Computed values

compound & method & remark & Δ$_r$E for separately adsorbed species [eV] \\
\hline
the reaction Ti(CH3)2(Cp)* → Ti(CH3)2* + (Cp)* on Si-terminated C54-TiSi2(111) & r2SCAN+rVV10//rev-vdW-DF2 & this method puts whole depositions too far uphill; the surface itself rearranges & 0.51 \\